DFT results

When CdHgTe2 (P-4m2) is calculated with DFT-PBEsol, the energy of mixing from HgTe and CdTe in the F-43m structure is 4.658 meV/atom.